Computed values

Within RPBE, a (10-10) slab of platinum telluride Pt$_{3}$Te$_{8}$ [R-3, No. 148] is found to have a DFT (RPBE) adsorption energy for H* of 0.04 eV, a DFT (RPBE) adsorption energy for O* of 1.59 eV and a DFT-RPBE ΔΔE_ads(H − O) of -1.55 eV.
The (0001) surface of Zr3Ti2Ga3 [P63/mcm] (slab: large) was studied in RPBE, where its DFT (RPBE) adsorption energy for H* equals -1.183 eV.
The (102) surface of PrCuAs2 [P4/nmm] was studied in RPBE, where its DFT (RPBE) adsorption energy for H* equals -0.03 eV.
The (111) surface of NiCd [Fd-3m] (slab: large) was studied in RPBE, where its DFT (RPBE) adsorption energy for H* equals -0.17 eV, its DFT (RPBE) adsorption energy for S* equals -1.067 eV and its DFT-RPBE ΔΔE_ads(H − S) equals 0.89 eV.
Within RPBE, a (0001) slab of CaHSi [R-3m, No. 166] is found to have a DFT (RPBE) adsorption energy for H* of 0.17 eV.
The (101) face of SmPd2Si [#62] was studied in RPBE, where its DFT (RPBE) adsorption energy for H* equals -0.46 eV, its DFT (RPBE) adsorption energy for S* equals -2.00 eV and its DFT-RPBE ΔΔE_ads(H − S) equals 1.54 eV.
Within RPBE, the (011) surface of TiSnSb [Fddd] is found to have a DFT (RPBE) adsorption energy for H* of 0.08 eV.
A (010) slab of silver sulfide Ag$_{2}$S [Cmcm, No. 63] was studied in RPBE (remark: relaxed again to a c axis 19% longer than its try's), where its DFT (RPBE) adsorption energy for H* equals 1.21 eV.
A (112) slab of NdNiIn$_{4}$ intermetallic [Cmcm, No. 63] was studied in RPBE, where its DFT (RPBE) adsorption energy for H* equals -0.36 eV, its E$_{ads}$ of OH (RPBE) equals -0.74 eV and its RPBE adsorption energy difference ΔE_H − ΔE_OH equals 0.38 eV.
Within RPBE, a (310) slab of Cr$_{4}$Re intermetallic [I4/m, No. 87] is found to have a DFT (RPBE) adsorption energy for H* of -0.77 eV, an E$_{ads}$ of OH (RPBE) of -1.39 eV and a RPBE adsorption energy difference ΔE_H − ΔE_OH of 0.62 eV.
A (010) slab of Y$_{2}$Zr$_{5}$Ir$_{3}$ intermetallic [Cmc2$_{1}$, No. 36] was studied in RPBE, where its DFT (RPBE) adsorption energy for H* equals -0.696 eV.
The (001) surface of FeB-type HfSi [Pnma] (slab: large) was studied in RPBE, where its DFT (RPBE) adsorption energy for H* equals -0.038 eV.
A (001) slab of CaTaPd$_{6}$ intermetallic [P4/mmm, No. 123] was studied in RPBE, where its DFT (RPBE) adsorption energy for H* equals -0.37 eV.
The (101) surface of Ruddlesden-Popper Sr3Fe2O6 [I4/mmm] was studied in RPBE, where its DFT (RPBE) adsorption energy for H* equals -0.69 eV.
Within RPBE, eta2-CuAl [C2/m] is found to have a DFT (RPBE) adsorption energy for H* of -0.04 eV.
Within RPBE, a (0001) slab of ScFe$_{6}$Sn$_{6}$ intermetallic [P6/mmm, No. 191] is found to have a DFT (RPBE) adsorption energy for H* of -0.41 eV, an E$_{ads}$ of OH (RPBE) of 0.11 eV and a RPBE adsorption energy difference ΔE_H − ΔE_OH of -0.53 eV.